Calculated properties

Q: What does r²SCAN give for InLaTe$_{2}$ (space group R3m, #160) (uniaxial strain ε = -1% along [11$\bar{2}$0]) (remark: without LO-TO splitting)?
A: The highest optical phonon frequency at Γ is 134 1/cm.

Task: estimate the PBEsol result for LiNa2BiBr6 (space group R3).
Answer: ΔE$_{f}$ -1.36 eV per atom

Q: What does PBEsol give for BrCl$_{2}$F$_{4}$IK$_{4}$ (space group Amm2, #38)?
A: The polycrystalline longitudinal elastic wave velocity v$_{l}$ is 2.959 km/s, the transverse acoustic velocity v$_{T}$ in polycrystalline form is 1.200 km/s and the elastic-constant Debye temperature T$_{D}$ is 141.0 K.

Q: What does WC give for NiPZn (space group F$\bar{4}$3m, #216)?
A: The ΔE$_{f}$ is -0.19 eV per atom.

Task: estimate the r²SCAN result for AgCuIn$_{2}$Ni$_{2}$ (space group P3m1, #156) ((11$\bar{2}$0) biaxial strain, ε$_{∥}$ = -3%, ε$_{⊥}$ = 0).
Answer: lowest zone-centre optic mode frequency (negative when imaginary) 86.28 1/cm

Q: What does PBEsol give for AlGa$_{5}$InP$_{7}$ (space group R3m, #160)?
A: The ΔE$_{f}$ is -0.39 eV per atom.

Q: What does BEEF-vdW give for ordered Ta$_{0.5}$Nb$_{0.5}$Co$_{2}$Al$_{3}$ (space group I4/mmm, #139) ((100) in-plane biaxial strain of +0.5%)?
A: The cell volume per atom is 13.4 Å³ per atom.

Q: What does r²SCAN give for MoO$_{6}$Sr$_{3}$ (space group C2/m, #12)?
A: The cell volume per atom is 14.9 Å³ per atom.

Q: What does PET-OMAD-S (machine-learned potential) give for BeCu2GeS4 (space group I-42m)?
A: The bulk elastic modulus is 87 GPa.

Q: What does PBEsol give for Cs$_{2}$I$_{2}$Na$_{2}$O (space group I4/mmm, #139) (remark: doubtful)?
A: The directional harmonic mean hole mass ⟨1/m$_{h}$*⟩⁻¹ is 1.798 m_e.

Task: estimate the HSE06 result for CsNaSe (space group P$\bar{6}$m2, #187).
Answer: stiffness matrix element C13 5.32 GPa, stiffness matrix element C33 25.86 GPa, stiffness matrix element C44 6.42 GPa, ν$_{H}$ 0.277, polycrystalline longitudinal elastic wave velocity v$_{l}$ 2.844 km/s and transverse acoustic velocity v$_{T}$ in polycrystalline form 1.579 km/s

Q: What does PET-OMat-S (machine-learned potential) give for Sc2SeS (space group R-3m)?
A: The shear modulus (VRH average) is 42.93 GPa, the VRH-averaged elastic modulus E is 110.5 GPa, the energy relative to the R3m phase is 6.27 meV per atom, the ν$_{H}$ is 0.287, the polycrystalline longitudinal elastic wave velocity v$_{l}$ is 5.755 km/s and the transverse acoustic velocity v$_{T}$ in polycrystalline form is 3.145 km/s.